Calculated properties

CCHCHC* on O-precovered Rh(211), 16.9 O nm⁻², 1.07 nm² cell
functional: r²SCAN+rVV10//rev-vdW-DF2
remark: the same calculation in rev-vdW-DF2 missed its lab check on clean surfaces; the surface itself rearranges; the layer rearranges into a higher form than its reference, and a lower one may exist; an adsorbed state may be short-lived; the layer has a lower arrangement that the search missed; may include a further rebuilding of the surface; the layer is metastable; the slab's lower magnetic state isn't used
formation energy (against CH4(g) and H2(g)): 5.96 eV
change in adsorption energy from the clean surface (positive if weaker): 1.96 eV

Al(N(CH3)2)I adsorbed on Al/Cu-terminated η2-CuAl(001) (axes b < c < a)
functional: rev-vdW-DF2
remark: this method missed its lab check
formation energy (against Al(s), CH4(g), NH3(g), HI(g) and H2(g)): -1.39 eV

HCO adsorbed on Ir(111) precovered with 7.8 Cl per nm², 1.03 nm² cell
functional: rev-vdW-DF2
remark: this method missed its lab check on clean surfaces; the layer rearranges into a higher form than its reference, and a lower one may exist; the search may have missed a lower arrangement of the layer
formation energy (against CH4(g), H2O(g) and H2(g)): 1.88 eV
change in adsorption energy from the clean surface (positive if weaker): 0.74 eV

arsenic vacancy near the HfO2/GaAs(110) interface, 0.9 Å into the GaAs from interface 1, the upper (110) face of GaAs against HfO2, at a site bonded to 3 Ga + 1 Hf, Fermi level at the VBM of GaAs, against grey As
functional: HISS
remark: one site in one model; not checked against measurements
formation energy (charge +3): 1.77 eV
formation energy (charge +2): 2.23 eV

CHCHCH adsorbate on Al/Cu-terminated θ-phase CuAl2(101)
functional: rev-vdW-DF2
remark: this method missed its lab check; the surface itself rearranges
formation energy (against CH4(g) and H2(g)): 3.67 eV

substitutional Al at the Si site near the interface between SiO2 and the polar faces of 4H-SiC, 1.4 Å into the 4H-SiC from interface 2, the C face, (000-1), of 4H-SiC against SiO2, at a site bonded to 4 C, Fermi level at the VBM of 4H-SiC, against fcc Al and Si
functional: DFT-r2SCAN
remark: one site in one model; includes a wider rearrangement of the stack; not checked against measurements
formation energy (charge +1): 2.87 eV

adsorbed Ni(CH2CHCH2) on Al-terminated Ni2Al3(10-11)
functional: optB88-vdW//rev-vdW-DF2
remark: the same calculation in rev-vdW-DF2 missed its lab check
formation energy (against Ni(s), CH4(g) and H2(g)): 1.41 eV

a Si vacancy near the interface of SiO2 on Si0.5Ge0.5(001) strained to Si, 4.9 Å into the Si0.5Ge0.5 from interface 1, at a site bonded to 2 Ge + 2 Si, Fermi level at the VBM of Si0.5Ge0.5, against Si
functional: DFT-r2SCAN
remark: one site in one model; a nearby site is lower; a lower state of another sort isn't counted; not checked against measurements
formation energy (charge -1): 3.12 eV
formation energy (charge -2): 3.39 eV

NH2NH* on I-precovered Mo(110), 5.3 I nm⁻², 1.12 nm² cell
functional: r²SCAN+rVV10//rev-vdW-DF2
remark: the same calculation in rev-vdW-DF2 missed its lab check on clean surfaces
formation energy (against NH3(g) and H2(g)): 0.23 eV
change in adsorption energy from the clean surface (positive if weaker): 0.58 eV

SiH3* on Si-terminated PtSi(011) (b < a < c) at a preadsorbed F coverage of 10.1 nm⁻², 1.58 nm² cell
functional: r²SCAN+rVV10//rev-vdW-DF2
remark: the same calculation in rev-vdW-DF2 missed its lab check on clean surfaces; the surface itself rearranges; the layer rearranges into a lower form than its reference; an adsorbed state may be short-lived; may include a further rebuilding of the surface
formation energy (against SiH4(g) and H2(g)): -0.66 eV
change in adsorption energy from the clean surface (positive if weaker): 0.39 eV

oxygen interstitial close to the amorphous HfO2/amorphous In3GaZn2O8 interface, 1.4 Å into the amorphous HfO2 from interface 2, bonded to 2 Hf + 1 O at charge 0, bonded to 2 Hf + 1 Zn at charge -2, Fermi level at the VBM of amorphous In3GaZn2O8, against O2 molecules
functional: DFT-r2SCAN
remark: one site in one model; not checked against measurements
formation energy (charge 0): 0.59 eV

Hf(HCl)Cp(NH) adsorbed on Hf/N-terminated HfN(100)
functional: RPBE//rev-vdW-DF2
remark: the same calculation in rev-vdW-DF2 missed its lab check; some starts fell apart, so it may be short-lived
formation energy (against Hf(s), CH4(g), HCl(g), NH3(g) and H2(g)): 5.78 eV